Simulation summary

La2Rh2Zn15 (space group R-3m, no. 166) by DFT (r2SCAN) => Fermi-level density of states 0.35 per eV per atom